amorphous In-Ga-O with In:Ga = 2:1, In atom (bonded to 5 O; 3.82 Å from the defect) at an O vacancy holding one H (charge -1; as H on metal; the missing O was bonded to 2 In and 1 Ga; nearest metals In at 1.9 Å, In at 2.0 Å, Ga at 2.8 Å, In at 3.4 Å and In at 3.4 Å)
functional: r²SCAN
remark: not checked against measurements; a learned potential made the glass; it may ionize in a larger cell; metals trap two of the electrons, and in HSE06 such forms are almost never as stable as charge +1; includes a lasting rearrangement of the glass; without the cell's charged background, about 0.2 eV higher per unit of positive charge; with the core hole its sign may differ
In 1s binding energy shift in the initial-state approximation, relative to the In mean in the pristine film: -0.40 eV
initial-state contribution to the In 1s binding energy shift, referenced to the same atom with no defect present: -0.48 eV